| Formula | Case | Method | Remark | ΔG(separated reactants → adduct Int4) at 25 °C [kJ mol⁻¹] | Free energy of TS5 (Si-O bond breaking) at 25 °C with respect to the separated reactants [kJ mol⁻¹] | Gibbs free energy of the product complex relative to the separated reactants at 25 °C [kJ mol⁻¹] |
|---|---|---|---|---|---|---|
| F⁻-mediated splitting of SiF3-OSi(OH)3 (SiO2 model cluster) at its Si–O bond under aqueous conditions | 4 additional explicit water molecules, 1 M etchant, associative mechanism | ωB97M-V/C-PCM//B3LYP-D4 | this method missed its lab check | -24.2 | -18.7 | -39.7 |